First-principles data

[Sn(C₃H₂O₄)(OH)₃(H₂O)]⁻(aq), distorted octahedral, singlet, ligand bound by 2 carboxyl O; ligand, in any protonation state: malonate by ωB97M-V/SMD//B3LYP-D4 with no outer waters → Wiberg bond order, Sn–carboxyl O (minimum) 0.41, highest Sn–O(carboxyl) Wiberg bond order 0.42, WBI_min(Sn–OH) 0.59, maximum Sn–OH Wiberg bond index 0.60, Sn–OH₂ bond order (Wiberg) 0.26
Br/ZrN(100) with 2.4 Br atoms nm⁻² adsorbed on the originally clean surface, simulation cell with a 0.84 nm² cross-section parallel to the surface by r²SCAN+rVV10 (remark: from a provisional projection) → ⟨ICOHP⟩ of Br–Zr bonds, added Br bound to 1 Zr -4.11 eV, mean bromine–zirconium bond order (ICOBI) for added bromine bound to 1 Zr 0.75
bare rutile SnO2(110), ordered monolayer of the carboxylic acid C7H6O2 (R-COOH → RCOO* + H*, R = phenyl, H* on a surface anion) by optB88-vdW on rev-vdW-DF2 geometries (remark: not checked against measurements; sensitive to the slab's thickness; a small difference, which magnifies errors) → ΔE per added molecule (2.33 → 3.11 molecules/nm², ΔE < 0 favorable) -2.4 eV, ΔE per added molecule (3.11 → 4.66 molecules/nm², ΔE < 0 favorable) -2.0 eV
lone Sn adatom at a step of Ta(110) whose edge runs along a close-packed row by transition-state theory on PBEsol (remark: the same calculation in r2SCAN+rVV10 missed its lab check on barriers; the prefactor is assumed, and may be tenfold off) → exchange rate per path for step descent at 25 °C 2.5 s⁻¹, exchange rate per path for step descent at 100 °C 580 s⁻¹, exchange rate per path for step descent at 250 °C 280000 s⁻¹, exchange rate per path for step descent at 400 °C 8.7e+06 s⁻¹
Si2Cl6 adsorbed on bare θ-TaN(0001), ending in Ta, coverage 1.12 per nm², intact by r²SCAN+rVV10 (remark: the surface is metastable, as it has a lower form; at best metastable, as a reacted form is lower in r2SCAN+rVV10) → total Bader charge summed over the adsorbate atoms, net of nuclear charge -0.27 e, Δφ upon adsorption -1.28 eV
gold (Au) (space group Fm3̄m), vacancy complexed with interstitial B by RPBE + defect scattering theory (remark: another form has nearly the same energy) → dilute-limit defect resistivity per at.% 6.05 μΩ cm per at.%
bare MgO(100), reaction MgCl2(PEt3)* + PEt3(g) → MgCl2(PEt3)2* at a top Mg atom (originally bonded to 5 O), 1.41 nm² cell by HSE06-D3(BJ)//r²SCAN+rVV10 (remark: not checked against measurements; a state may be metastable; crowded by its periodic images) → reaction energy ΔE for taking up the ligand -0.78 eV
a-InGaZnO (In:Ga:Zn = 2:1:3), O atom (bonded to 1 In, 1 Ga and 2 Zn; 2.79 Å from the defect) at an O vacancy holding one H (charge +1; as H on metal; the missing O was bonded to 1 In, 1 Ga and 1 Zn; nearest metals Zn at 1.9 Å, In at 2.2 Å, In at 3.0 Å, Zn at 3.1 Å and Zn at 3.1 Å) by HSE06 on r²SCAN geometries (remark: such values missed their lab check; a learned potential made the glass; includes a lasting rearrangement of the glass) → ¹⁷O quadrupole coupling constant (C_Q) 1.06 MHz
alpha-gallium mononitride, interstitial Mo, charge +2, spin 1, about Cs symmetry, nucleus: Mo with 6 N at 2.08 to 2.43 Å and 5 Ga at 2.31 to 2.69 Å, part of the defect and with the most spin by r²SCAN on HSE06 geometries (remark: not checked against measurements) → molybdenum-95 NQCC 3.65 MHz
HfZrO4 (space group Pc), Ta on Hf's site next to interstitial H, an ordered alloy, in its lowest form at each charge by HSE06 (remark: not checked against measurements) → algebraically smallest eigenvalue of P_ij, the elastic dipole tensor, in the 0 charge state (positive if the crystal expands) -4.2 eV, middle principal value of the elastic dipole tensor P_ij at q = 0 (positive = expands the crystal) -1.0 eV, maximum eigenvalue of the elastic dipole tensor P_ij for q = 0 (positive = expansive) 0.2 eV
ceric oxide (CeO₂) (space group Fm3̄m), (311) cleavage, fluorite structure, cleaved between atomic layers 0.82 Å apart, both surfaces O-terminated by r2SCAN → traction at a rigid opening displacement of 1.05 Å 27.3 GPa, traction at a rigid opening displacement of 1.4 Å 21.0 GPa, traction at a rigid opening displacement of 1.9 Å 13.2 GPa, traction at a rigid opening displacement of 2.6 Å 6.30 GPa, traction at a rigid opening displacement of 3.6 Å 2.08 GPa
SiO₂ on (112̄0) 4H-SiC, Si atom (bonded to 2 O at 1.56 to 1.65 Å, 1 H at 1.81 Å and 1 C at 1.82 Å; 2.2 Å from the defect's centre; 0.8 Å into the amorphous SiO2 from the interface) at an O vacancy (charge +2; 0.6 Å into the amorphous SiO2 from the interface) in a stack by HSE06 (remark: one small model of the interface) → IAO partial charge on Si in the ground state 1.55 e
gaseous CaBr, name: calcium monobromide by G0W0@ωB97X-D3(BJ)//ωB97X-D3(BJ) (remark: not checked against measurements) → E_B of occupied level 1 (numbered from the HOMO, degenerate levels grouped) 6.3 eV, E_B of occupied level 2 (numbered from the HOMO, degenerate levels grouped) 9.9 eV, E_B of occupied level 3 (numbered from the HOMO, degenerate levels grouped) 10.7 eV, E_B of occupied level 4 (numbered from the HOMO, degenerate levels grouped) 22.3 eV
bare (0001)-oriented slab of hexagonal La₂O₃, surface O atom (bonded to 3 La, and to Si of the adsorbate; 0.5 Å above the adsorbate-free surface's top heavy atom) beside reacted SiHMe3 (split into C3H9Si (on O) and H (on La)), surface coverage 0.83 nm⁻² by r²SCAN ΔSCF on r²SCAN+rVV10 geometries (remark: its lab check passed, but had no case like this; other products may be lower; a little less sure, as it converged slowly) → O 1s binding energy (referenced to the vacuum level of the adsorbate-free surface, calibrated to one measured line) 535.10 eV
bare aluminum (111) substrate, band of the Al-Cl stretch of Cl bonded to Al and Mo (mixed with the motion of the slab's own bonds; the lower in wavenumber of 2 such; 2 modes per cell) at the reacting site after the step MoCl4* → MoCl3* + Cl* (earlier: MoCl5 dissociates at its bond to Cl), cell covering 1.1 square nanometres by PBEsol (remark: not checked against measurements; the product may have lower forms) → integrated IR absorption intensity per cell, polarised along the surface normal 3.1 km/mol
gas-phase formation of SiHI₃ and AlHI₂ from SiH₂I₂ and AlI₃ via ligand exchange by CCSD(T)//ωB97X-D3(BJ) (remark: not checked against measurements) → enthalpy change from reactants to products at 298 K 65.8 kJ/mol
amorphous In-Ga-Zn oxide (In:Ga:Zn = 5:1:6), Zn atom (bonded to 5 O; to 4 O without the defect; 3.63 Å from the defect) at an O vacancy with one H 2.5 Å away (charge -1; as H on metal; the missing O was bonded to 2 In and 2 Zn; the metals nearest to the vacant site are In at 1.6 Å, In at 1.9 Å, In at 2.5 Å, Zn at 2.5 Å and Zn at 2.8 Å) by LAK on r²SCAN geometries (remark: such values missed their lab check; a learned potential made the glass; it may ionize in a larger cell; metals trap two of the electrons, and in HSE06 such forms are almost never as stable as charge +1; includes a lasting rearrangement of the glass; the sign means little, as η is near 1) → ⁶⁷Zn NMR quadrupolar coupling parameter C_Q -13.4 MHz
zinc-blende GaP (space group F-43m), Sn migration by the vacancy mechanism, path: the lowest for long-range travel, on Ga's site, paired with a vacancy of Ga, charge -2 by r2SCAN (remark: not checked against measurements) → E_mig 2.29 eV
carborundum (SiC) (space group F4̄3m), F_C substitutional defect at a 90° Shockley partial with Si core, Burgers vector 1/6⟨112⟩, line along ⟨110⟩, glide plane (111), core structure: glide set, with the double-period reconstruction, one defect per 12.3 Å of line by r2SCAN (remark: this method missed its lab check in Si; an electronic state is unsure) → dislocation binding energy with the Fermi level at the middle of the band gap, positive if attractive, defect charge +2 in the bulk and +1 at the dislocation core 2.24 eV, segregation energy to the dislocation for charge state +2, sign chosen so that positive means attraction 1.52 eV, segregation energy to the dislocation for charge state +1, sign chosen so that positive means attraction 2.25 eV
MgZnSe₂ (space group P4̄m2), Li dopant on a Mg site, atomically ordered alloy by DD-RSH-CAM (remark: this method missed its lab check) → E(-1/+1) - E_VBM 0.81 eV, E_CBM - E(-1/+1) 2.94 eV
bare Mo(110), band of the bend of CH bonded to two C and Co (mixed with the C-C stretch of CH bonded to two C and Co; the highest in wavenumber of 6 such; 2 modes per cell) at the reacting site after the step CoCp(CO)2 → Co(C5H5)(CO)* + CO*, 1.1 nm² cell by r²SCAN+rVV10 (remark: such values missed their lab check in r2SCAN+rVV10; the product may have lower forms) → intensity-weighted average harmonic wavenumber 1432 cm-1, ν̃_harm with H replaced by ²H 1307 cm-1
the second transition state in the aqueous cleavage of the Zr-O bond of Zr(OH)2F-OZr(OH)3 (a cluster model of ZrO2) by H3PO4, 3 further explicit waters, etchant at 1 mol/L, a path on which the metal first binds the new group; at this point: H transfer by B3LYP-D4/C-PCM → d(Zr–O) for the bond to the leaving group 2.106 Å, magnitude of the imaginary vibrational frequency 901 cm-1
a-InGaZnO (In:Ga:Zn = 1:2:1), H atom (of a hydroxyl; nearest O at 1.005 and 1.61 Å; its O has Ga at 1.88 Å (which has 4 O), In at 2.11 Å (4 O)) at interstitial H (charge +1; as a hydroxyl; nearest metals Ga at 2.4 Å, Ga at 2.5 Å, In at 2.6 Å, Ga at 2.7 Å and In at 3.0 Å) by LAK on r²SCAN geometries (remark: such values missed their lab check, which had only other elements; a learned potential made the glass) → C_Q(²H) 0.174 MHz, EFG asymmetry parameter η 0.09
zincblende indium monophosphide (space group F4̄3m), interstitial H complexed with a P-on-In antisite defect, charge +1, C3v symmetry, local vibrational mode: the 8th highest of 9 found about its light atoms, in a phonon gap by r2SCAN (remark: further local modes may be missing) → fraction of the mode's kinetic energy on a nearby In atom (3rd largest contribution among 3 such atoms) 0.05, displacement angle θ relative to ⟨111⟩ (defect P) 1 °
V_O near the a-SiO₂/1L-MoS₂ interface, 3.2 Å into the amorphous SiO2 from interface 1, total charge 0, reaction: Si-Si + H2O → Si-OH + H-Si by HSE06+D3(BJ) (remark: one path at one site in one model; an end point may not be fully relaxed; may include a change elsewhere in the stack; the reactants have a lower arrangement; not checked against measurements) → ΔE‡ (forward) 1.07 eV, ΔE = E_final − E_initial -1.37 eV
CH₃C(CH₂)NCCH₃(ads) on CoSi₂(110) with Co/Si termination by r²SCAN+rVV10//rev-vdW-DF2 (remark: the same calculation in rev-vdW-DF2 missed its lab check; the surface itself rearranges) → formation energy taking CH₄(g), NH₃(g) and H₂(g) as reference states 4.64 eV
HfSSe/HfS₂ van der Waals bilayer sliding from AbC AcB to AbC BaC stacking, upper HfSSe layer with S facing HfS₂, Se facing vacuum and Hf in between, anion positions in capital letters, lowest plane first, strained to remove the lattice mismatch by LDA (remark: not checked against measurements; the LDA lacks long-range dispersion) → interlayer binding energy per area in AbC BaC stacking 10.48 meV/Å²
non-crystalline La₂Si₂O₇, one H2O molecule, bottleneck of one cell, d(center–nearest atom) = 1.57 Å in the unperturbed host, guest–host d_min = 1.39 Å for H···O by r²SCAN+rVV10 (remark: not checked against measurements; a learned potential made the glass; bonds of the glass change; for the intact gas, which may also react with the glass; what the saddle joins is unconfirmed; the barrier is only a lower bound for its path; a lower path may be missing) → percolation barrier for permeation through the glass, measured from the free gas 0.74 eV, energy barrier for diffusion along the easiest path through the glass (highest point minus lowest-energy site) 1.87 eV, zero-point energy correction to the permeation barrier 0.09 eV
amorphous In₂O₃ (a-In₂O₃), In atom (neighbours O at 2.12, 2.23, 2.24, 2.25, 2.45 and 2.52 Å; H at 1.91 Å; nearest metal In at 3.22 Å; 1.91 Å from the defect) at interstitial H (charge -1; as H on metal; nearest metals In at 1.9 Å, In at 2.0 Å, In at 2.8 Å, In at 3.3 Å and In at 3.6 Å) by r2SCAN (remark: such values missed their lab check, which had only other elements; a learned potential made the glass; usually not the lowest form at this charge) → indium-115 quadrupolar coupling C_Q 184 MHz, EFG asymmetry parameter η 0.76
InGaZnO₄ quenched into the amorphous state at 3 K ps⁻¹, O atom (neighbours Zn at 1.97 Å (which has 4 O), Zn at 2.13 Å (5 O), In at 2.18 Å (6 O), In at 2.21 Å (5 O)), pristine, quenched model 8, 1 eV broadening, energies calibrated against the measured ZnO peak by r²SCAN with a full core hole (remark: such values missed their lab check; a learned potential made the glass) → O K-edge onset energy (σ = 0.25 Mb) 531.89 eV, spectral centroid E_c of the oxygen K-edge absorption in the range 528 to 548 eV 538.35 eV, energy position of peak 1 of 3 in the O K-edge X-ray absorption near-edge structure 533.3 eV, photon energy of O K-edge absorption peak 2 of 3 539.9 eV, O K-edge absorption peak energy (3rd of 3 peaks) 545.2 eV
HCl-assisted oxidation by H₂O₂ in water of the Si-Ge bond in a SiH₂(OH)-GeH₃ cluster representing SiGe, 3 additional explicit water molecules, 1 M preassociated etchant, stepwise oxidation by ωB97M-V/C-PCM//B3LYP-D4 (remark: this method missed its lab check; the change with temperature is unreliable; ωB97M-V's barriers for Ge and SiGe are far above those from measured etch rates) → log10 k (Eyring, per bond, k in s⁻¹, 80 °C, 1 M preassociated etchant) -1.2
α-cristobalite SiO₂(101) with 4.9 single silanols per nm² after addition of 3.7 HF per nm², recoil ejection of HF from the surface, kick along the outward normal to the group HF as a whole, which has no covalent bonds to the surface and whose F lies 0.45 Å below the highest atom, 1.63 nm² cell at 0 K, one trajectory after a recoil of 1.359 eV, the departing fragment being the kicked atoms with any ligands that hung on them, less any that have broken away by r²SCAN molecular dynamics (remark: may be off, as the trajectory didn't conserve energy well) → rise of the departing fragment at a time of 14.8 fs 0.53 Å, rise of the departing fragment at a time of 28.3 fs 1.00 Å, rise of the departing fragment at a time of 43.3 fs 1.51 Å, rise of the departing fragment at a time of 59.8 fs 2.02 Å, rise of the departing fragment at a time of 79.3 fs 2.54 Å, rise of the departing fragment at a time of 101.8 fs 3.02 Å